Simulation summary

Crystal & Space group & System & experiment & Method & Remark & Result \\
\hline
Mg4Ag3In & P4/mmm & Tl substituting for In, 1 in 4 & - & PBEsol & - & average DOS within approximately ±0.4 eV of the Fermi level 0.273 states/eV per atom \\
SrCaYAgSe4 & P2/m & - & - & PBEsol & - & atomic volume 25 Å³ per atom \\
CsLiHgSe2 & C2/m & neutral Se vacancy, 30-atom cell, from the pure elements & - & HSE06 & doubtful: it includes the strain energy of another functional's geometry & E_form 1.5 eV \\
La2Ni2Ga & C2/c & Cd substituting for Ga, 1 in 6 & - & BEEF-vdW & - & average DOS within approximately ±0.4 eV of the Fermi level 0.791 states/eV per atom \\
BaMgCu2 intermetallic & R-3m & (11-20) facet, 4.5 Å film & - & r2SCAN+SOC & - & surface energy 0.7 J m⁻² \\
Ta5Si3 & Fmmm & Ag substituting for Ta (11-fold site), 1 in 20 & - & r²SCAN & - & substitutional energy 2.8 eV \\
ordered Cd0.4Zn0.6Se(100) & I-4m2 & 8.2 Å film & - & r²SCAN & - & ionization potential (IP) 5.9 eV \\
indium gallium aluminum arsenide (In3GaAl2As6) & Cm & Sn-on-In substitution (Sn_In) (site 2 of 3), 1 in 9 & - & vdW-DF3-opt1 & - & calculated maximum bandgap in the neighbourhood of the Fermi energy 0.200 eV; calculated gap between the highest occupied and lowest unoccupied levels 0.000 eV \\
PtAu3 intermetallic & Pmmm & - & - & PET-OMat-S (machine-learned potential) & - & atomic volume 17 Å³ per atom \\
V4WRu intermetallic & Cmmm & (100) facet, 4.2 Å film & - & TM & - & average DOS within approximately ±0.2 eV of the Fermi level 1.447 states/eV per atom \\
indium telluride (InTe) & I4/mcm & - & a = 8.44, c = 7.13 Å (TlSe type) & PBEsol & - & length of lattice vector a 8.305 angstrom; lattice constant c 7.079 angstrom \\
barium lead fluoride (BaPbF6) & R-3 & (11-20) facet, 11.1 Å film & - & PET-MAD-S 1.6 (machine-learned potential) & - & surface energy 0.3 J m⁻² \\
Pd9NiSn2 intermetallic & P4/mmm & Cd-on-Pd substitution (Cd_Pd) (site 2 of 4), 5.56% Cd & - & PBEsol & doubtful & M_tot per cell 2.629 Bohr magnetons \\
ordered PtS0.75Se0.75Te0.5 & Cm & freestanding sheet, 2 layers & - & HSE06+D3(BJ) & - & calculated E_gap 0.3 eV \\
Ga5AlAs2Sb4 & Pm & - & - & r²SCAN & - & E_f -0.3 eV per atom \\
rocksalt ZnO(110) & - & 9.1 Å film & bulk ZnO (P63mc): band gap = 3.3 eV (298 K) & PBEsol & doubtful: the gap is so narrow that the bands may be crossed or inverted & calculated smallest direct gap 0.022 eV \\